Within LDA, Sr2As5P in Cm, No. 8 is found to have an atomic volume of 23.1 A^3/atom.
The point defect Si_C (next to 3 Nb and 2 Ta) in NbTaC2 in P-6m2, No. 187 (1 of 16 replaced) was studied in r2SCAN+SOC (remark: doubtful), where its electronic density of states near the Fermi level (within about 0.4 eV) equals 0.362 states/eV per atom.